Computed values

Task: estimate the r2SCAN result for YNi3ZnAl (P2/m).
Answer: average volume per atom 14.5 Å^3/atom

Q: What does r2SCAN give for AsCuLi₂ (P6₃/mmc)?
A: The average volume per atom is 14.8 Å^3/atom.